First-principles data

| Crystal | Theory | Nearest-neighbour distance to Cu at the preferred adsorption site [Å] | Height above the topmost atom of the clean surface at the most stable adsorption site [Å] | Bader charge at the lowest-energy site [e] | Size of the adatom's Hirshfeld spin moment at its lowest-energy binding site [μ_B] |
|---|---|---|---|---|---|
| isolated Ru(ads) on biaxially strained Cu(100) (ε = −1.5%, compressive) | r²SCAN+rVV10 | 2.44 | 1.67 | -0.02 | 2.25 |